Zr2MoGe2 (P4/mbm), +3% biaxial strain in the (100) plane
functional: DFT-r2SCAN
strain-induced change in total energy: 20.84 meV per atom
avg. in-plane stress (+ = tension): 6.643 GPa